Nb on W's site beside an adatom of H in free-standing monolayer 2H-WS2
functional: r2SCAN+rVV10
most stable charge with Fermi level in mid gap: 0.00 e

substitutional defect Pt_Se in an unsupported 2H-WSe2 sheet one monolayer thick
functional: rev-vdW-DF2
most stable charge with Fermi level in mid gap: 0.00 e

S on W's site in free-standing monolayer WSSe (Janus 2H)
functional: rev-vdW-DF2
most stable charge with Fermi level in mid gap: 0.00 e

vanadium on Mo's site in free-standing monolayer MoS2 (2H) under 2% biaxial compression
functional: rev-vdW-DF2
most stable charge with Fermi level in mid gap: -1 e

N_ad on free-standing ML InSe
functional: r2SCAN+rVV10
most stable charge with Fermi level in mid gap: 0.00 e

an adatom of Sn on free-standing monolayer 2H-MoSe2
functional: dielectric-dependent range-separated hybrid r2SCAN
most stable charge with Fermi level in mid gap: 0.00 e
highest stable charge: 2 e
lowest stable charge: 0.00 e

an adatom of Pd on free-standing monolayer PdSe2 (pentagonal)
functional: hybrid DFT (HSE06)
most stable charge with Fermi level in mid gap: 0.00 e
highest stable charge: 1 e
lowest stable charge: -1 e

sulfur atom replacing selenium in a free-standing 1T-HfSe2 monolayer
functional: rev-vdW-DF2
most stable charge with Fermi level in mid gap: 0.00 e